## Zr$_3$Ir$_2$In$_3$ [P-62m, No. 189]
LDA results
volume per atom: 19.3 Å3/atom

## BaSrLa$_2$Se$_6$ [Cm, No. 8]
PBEsol results
volume per atom: 35.1 Å3/atom

## BaZn [Pm-3m]
r²SCAN results
volume per atom: 33.8 Å3/atom

## In$_2$Ga$_2$NSb$_3$ [P3m1, No. 156]
HSEsol results
volume per atom: 25.9 Å3/atom

## TiWGe$_2$Si$_2$ [F222, No. 22]
r²SCAN results
volume per atom: 14.6 Å3/atom

## ordered Sn$_{0.4}$Si$_{0.6}$ [R3m, No. 160]
GFN1-xTB (tight binding) results
volume per atom: 26.0 Å3/atom

## In$_3$Al$_3$Sb$_2$As$_4$ [P3m1, No. 156], P = 1 GPa
r²SCAN+D4 results
volume per atom: 27.1 Å3/atom

## Co5Al4Ge [P4/mmm], +1% uniaxial strain along [001]
MACE-MPA-0 (machine-learned potential) results
volume per atom: 11.7 Å3/atom